tetragonal Sr3LaFe4C4 (I4mm), at the lattice parameters of Ca3LaFe4C4 by HSE06 => average DOS within approximately ±0.4 eV of the Fermi level 0.387 states/eV per atom
orthorhombic TaAgPd (Ama2) by HSE06 => average DOS within approximately ±0.4 eV of the Fermi level 0.328 states/eV per atom, Hill shear modulus 41.06 GPa, polycrystalline Young's modulus (Hill) 114.9 GPa, maximum zone-centre vibrational frequency of the computational cell 198.1 cm^-1, Poisson's ratio νH in the Hill approximation 0.400, aggregate compressional wave velocity VP 4.269 km s⁻¹
HfMn3CuZn (R3m) by LDA => average DOS within approximately ±0.4 eV of the Fermi level 0.987 states/eV per atom
monoclinic NbPt5 (P2/m) by HSE06 => average DOS within approximately ±0.4 eV of the Fermi level 0.586 states/eV per atom
triclinic In6N2P2SbAs (P1) by r²SCAN+SOC => average DOS within approximately ±0.4 eV of the Fermi level 0.059 states/eV per atom
ZrCoSi (P4/nmm) by r2SCAN => average DOS within approximately ±0.4 eV of the Fermi level 0.643 states/eV per atom
orthorhombic Pd6CuAu2Zn3 (Cmmm) by AM05 => average DOS within approximately ±0.4 eV of the Fermi level 0.306 states/eV per atom
rhombohedral Mo2TiTe6 (R-3) by r²SCAN+rVV10 (remark: doubtful: a missing or small moment may come from starting with too little spin, or none) => average DOS within approximately ±0.4 eV of the Fermi level 0.502 states/eV per atom
CaZn2GaAl (C2) by rVV10 => average DOS within approximately ±0.4 eV of the Fermi level 0.345 states/eV per atom
orthorhombic HfIr2Ga (Fmmm) by SCAN => average DOS within approximately ±0.4 eV of the Fermi level 0.213 states/eV per atom
orthorhombic NbVMn2 (Cmmm) by PBEsol (remark: doubtful: it relaxed to a cell whose proportions differ from the given one's by over 8%) => average DOS within approximately ±0.4 eV of the Fermi level 0.557 states/eV per atom
orthorhombic Hf2MnNi (Immm) by WC => average DOS within approximately ±0.4 eV of the Fermi level 0.802 states/eV per atom